{"compound": "monoclinic HfO₂(001) (aminated, bridging NH₂: 3.8 nm⁻², bridging OH: 3.8 nm⁻²)", "system": "reaction O-H* + Hf(NMe2)4 → O-Hf(NMe2)3* + HNMe2 (Hf(NMe2)4 = tetrakis(dimethylamido)hafnium), 1.06 nm² cell, gas at 10 Pa", "method": "transition-state theory on optB88-vdW//r²SCAN+rVV10", "remark": "r2SCAN+rVV10 missed its lab check on sticking probabilities; a lower path may exist; crowded by its periodic images; the slab has a lower form", "Arrhenius activation energy of the reaction from the adsorbed state at 250 °C [eV]": 0.15, "log10 of the surface reaction rate constant relative to the adsorbed state, k in s⁻¹, T = 250 °C": 12.6, "log10 of the back-reaction rate constant in s⁻¹ at 250 °C": 11.1, "log10 of the probability of reaction per gas-surface collision at 250 °C": -0.1}
{"compound": "amorphous SiO₂ with a methylated surface, used as a model of SiOCH, having 2.8 Si-CH₃ and 1.4 OH per square nanometer", "system": "reaction [C7H18NO2Si]* + Ru(tmm)(CO)3 → [C7H18NO2Si]Ru(tmm)(CO)2* + CO (Ru(tmm)(CO)3 = tricarbonyl(trimethylenemethane)ruthenium) at a full inhibitor layer of (3-aminopropyl)triethoxysilane (bound by APTES + H* → SiC7H18NO2* + C2H6O; 0.7 per nm²), 1.45 nm² cell, gas at 10 Pa", "method": "transition-state theory on optB88-vdW//r²SCAN+rVV10", "remark": "not checked against measurements; an unconfirmed saddle; one patch of a glass that a learned potential made; the slab may have a lower form; with estimated vibrations", "Arrhenius activation energy of the reaction from the adsorbed state at 250 °C [eV]": 1.80, "log10 of the surface reaction rate constant relative to the adsorbed state, k in s⁻¹, T = 250 °C": -4.2, "log10 of the back-reaction rate constant in s⁻¹ at 250 °C": 3.7, "log10 of the probability of reaction per gas-surface collision at 250 °C": -14.4}